DFT results

Task: estimate the r2SCAN meta-GGA result for the recoil ejection of GaCl from the surface of initially bare amorphous InGaZnO4, then modified (added HCl: 6.0 per nm²) (kick along the outward normal to the group GaCl as a whole with ligands that it shared with its neighbours, which has 4 Ga-O and 1 Cl-Zn bonds to the surface and whose Ga lies 3.52 Å below the highest atom, 1.16 nm² cell at 0 K) (remark: a learned potential made the glass).
Answer: mean length of its Ga-O bonds to the surface (before the kick) 1.92 Å, length of its Cl-Zn bond to the surface (before the kick) 2.27 Å, Ga-Cl bond length within the group (before the kick) 2.43 Å, total Bader charge of the group (before the kick) 1.30 e, Bader charge of the kicked Ga (before the kick) 1.91 e and mean Bader charge of the O bonded to it (before the kick) -1.28 e